Simulation summary

Mg-substituted rocksalt BaO (2 Mg_Ba per 16-f.u. cell), one quasi-random cell, stress-free, space group Cm, pseudocubic axes a ≤ b ≤ c, single domain at 0 K and fixed strain by DFT-PBEsol (remark: the same calculation in r2SCAN+rVV10 missed its lab check; the cell is polar, so this may be a frozen ferroelectric's response) → mean static dielectric constant ε0 33.5, a-axis static dielectric constant 34.0, static dielectric constant along b 34.0, static relative permittivity along the c axis 32.7
ZrO2:Al (monoclinic P21/c, 6.25 cat.% Al, compensating V_O at 1.56% of O sites, dopants sequentially filling adjacent cation planes ⊥ polar-phase c axis), stress-free, Zr30Al2O63 cell by r²SCAN+rVV10 → average clamped static dielectric constant 19.4, minimum principal value of the static relative permittivity tensor at fixed strain 16.5, middle eigenvalue of the static dielectric tensor at fixed strain 19.9, highest principal static relative permittivity at constant strain 21.8
polar orthorhombic (Pca21) Hf0.5Zr0.5O2 with Mg on 6.25% of the cation sites and compensating vacancies on 3.12% of the O sites, (111) film at -2% biaxial strain, one quasi-random Hf15Zr15Mg2O62 cell by DFT-PBEsol (remark: not checked against measurements) → average clamped static dielectric constant 24.2, out-of-plane static dielectric constant at fixed strain 26.2, average high-frequency dielectric constant ε∞ 5.16, εaa(0) at fixed strain, a being the long axis 20.0, constant-strain static dielectric constant, b-axis component 24.3, static dielectric tensor component ε33 at fixed strain, with 3 along the polar axis c 28.4
TiO2 in the rutile structure with Ti partially replaced by In and Sb (1 and 1, respectively, in 16 formula units), lowest arrangement found, stress-free, space group Cm, the ideal rutile cell's axes a ≤ b, single domain at 0 K and fixed strain by DFT-PBEsol (remark: the same calculation in r2SCAN+rVV10 missed its lab check; the rutile cell can't hold a distortion that may lower it; a very soft mode makes the permittivity uncertain along one axis; functionals disagree over twofold along one direction; functionals disagree on whether it's polar; the cell is polar, so this may be a frozen ferroelectric's response; undoped rutile TiO2 comes out much too soft) → mean static dielectric constant ε0 740, a-axis static dielectric constant 970, static dielectric constant along b 970, static relative permittivity along the c axis 273
rock-salt MgO co-substituted with 2 Li at Mg sites and 2 F at O sites in 16 formula units, lowest arrangement found, stress-free, space group Fmmm, pseudocubic axes a ≤ b ≤ c, single domain at 0 K and fixed strain by r²SCAN+rVV10 with PBEsol's Born charges and ε∞ (remark: this method missed its lab check; r2SCAN+rVV10 misses the rise in permittivity seen in real (Be,Mg)O films) → mean static dielectric constant ε0 9.32, a-axis static dielectric constant 9.51, static dielectric constant along b 9.23, static relative permittivity along the c axis 9.23
P21/c monoclinic Hf0.5Zr0.5O2 with 6.25% Gd and 3.12% Ti cation-site substitution and 1.56% compensating O-site vacancies, stress-free, one quasi-random Zr15Hf14Gd2TiO63 cell by DFT-r2SCAN → average clamped static dielectric constant 19.2, minimum principal value of the static relative permittivity tensor at fixed strain 16.4, middle eigenvalue of the static dielectric tensor at fixed strain 19.8, highest principal static relative permittivity at constant strain 21.4
perovskite BaZrO3 with 1 Sc and 1 Ta both substituting for Zr per 8 formula units, lowest arrangement found, stress-free, space group P2/m, pseudocubic axes a ≤ b ≤ c, single domain at 0 K and fixed strain by DFT-PBEsol (remark: the same calculation in r2SCAN+rVV10 missed its lab check; its symmetry isn't settled) → mean static dielectric constant ε0 61.2, a-axis static dielectric constant 65.1, static dielectric constant along b 55.7, static relative permittivity along the c axis 62.8
cation-codoped polar orthorhombic Hf0.5Zr0.5O2 containing Y (9.38% of cation sites) and V (9.38% of cation sites), stress-free, one quasi-random Hf13Zr13Y3V3O64 cell by r²SCAN+rVV10 (remark: the polar phase is strongly distorted) → average clamped static dielectric constant 33.3, εaa(0) at fixed strain, a being the long axis 25.3, constant-strain static dielectric constant, b-axis component 32.4, static dielectric tensor component ε33 at fixed strain, with 3 along the polar axis c 42.1
B1-MgO/B1-ZnO (111) superlattice, 2 and 2 cation planes in turn, stress-free, space group R-3m, pseudocubic axes a ≤ b ≤ c, single domain at 0 K and fixed strain by r²SCAN+rVV10 with PBEsol's Born charges and ε∞ (remark: not checked against measurements; r2SCAN+rVV10 misses the rise in permittivity seen in real (Be,Mg)O films) → mean static dielectric constant ε0 14.8, out-of-plane static relative permittivity 13.4, a-axis static dielectric constant 14.8, static dielectric constant along b 14.8, static relative permittivity along the c axis 14.8
cation-codoped polar orthorhombic Hf0.5Zr0.5O2 containing Al (6.25% of cation sites) and Ta (6.25% of cation sites), (001) film at 0% biaxial strain, one quasi-random Hf14Zr14Al2Ta2O64 cell by DFT (LDA) (remark: not checked against measurements) → average clamped static dielectric constant 23.1, out-of-plane static dielectric constant at fixed strain 24.2, average high-frequency dielectric constant ε∞ 5.30, εaa(0) at fixed strain, a being the long axis 19.7, constant-strain static dielectric constant, b-axis component 25.3, static dielectric tensor component ε33 at fixed strain, with 3 along the polar axis c 24.2
monoclinic (P21/c) Hf0.5Zr0.5O2 with Mg on 6.25% of the cation sites and Ta on 12.5% of the cation sites, stress-free, one quasi-random Hf13Zr13Ta4Mg2O64 cell by DFT-PBEsol → average clamped static dielectric constant 20.0, minimum principal value of the static relative permittivity tensor at fixed strain 16.5, middle eigenvalue of the static dielectric tensor at fixed strain 20.7, highest principal static relative permittivity at constant strain 23.0
tetragonal (P42/nmc) Hf0.75Zr0.25O2 with Ga on 12.5% of the cation sites and compensating vacancies on 3.12% of the O sites, stress-free, one quasi-random Hf21Zr7Ga4O62 cell by DFT-HSE06 (remark: the same calculation in r2SCAN+rVV10 missed its lab check; the tetragonal cell is distorted, and is tetragonal only on average) → average clamped static dielectric constant 25.4, minimum principal value of the static relative permittivity tensor at fixed strain 21.5, middle eigenvalue of the static dielectric tensor at fixed strain 25.5, highest principal static relative permittivity at constant strain 29.4
Al,H-codoped polar orthorhombic Hf0.5Zr0.5O2 (Pca2₁) with Al on 6.25% of cation sites and H on 3.12% of anion sites, stress-free, one quasi-random Hf15Zr15Al2O62H2 cell by r²SCAN+rVV10 → average clamped static dielectric constant 23.2, εaa(0) at fixed strain, a being the long axis 19.5, constant-strain static dielectric constant, b-axis component 24.7, static dielectric tensor component ε33 at fixed strain, with 3 along the polar axis c 25.5
P21/c-phase Hf0.5Zr0.5O2 with 6.25% of the cation sites taken by Y and 3.12% of the anion sites taken by Cl, stress-free, one quasi-random Hf15Zr15Y2O62Cl2 cell by DFT-PBEsol → average clamped static dielectric constant 19.8, minimum principal value of the static relative permittivity tensor at fixed strain 16.6, middle eigenvalue of the static dielectric tensor at fixed strain 20.8, highest principal static relative permittivity at constant strain 22.0
charge-compensated La-doped tetragonal HfO2 (P42/nmc) with La on 6.25% of cation sites and vacancies on 1.56% of O sites, clamped to the polar phase's (111) plane at +3% biaxial strain, in its own lowest orientation, one quasi-random Hf30La2O63 cell by r²SCAN+rVV10 (remark: this method missed its lab check; the tetragonal cell is distorted, and is tetragonal only on average; linear only in small fields) → average clamped static dielectric constant 33.3, static permittivity normal to the film at fixed strain, with its fourfold axis at about 55° to the film's normal 22.3, minimum principal value of the static relative permittivity tensor at fixed strain 19.8, middle eigenvalue of the static dielectric tensor at fixed strain 24.3, highest principal static relative permittivity at constant strain 55.7
layered perovskite Sr5Ti4O13 (Ruddlesden-Popper type) with Sn occupying 1 of the Ti sites in every 2 formula units, stress-free, space group C2, the ideal Ruddlesden-Popper cell's axes a ≤ b, single domain at 0 K and fixed strain by r²SCAN+rVV10 with PBEsol's Born charges and ε∞ (remark: this method missed its lab check; a very soft mode makes the permittivity uncertain along one axis; functionals disagree on whether it's polar) → mean static dielectric constant ε0 202, a-axis static dielectric constant 277, static dielectric constant along b 279, static relative permittivity along the c axis 48.8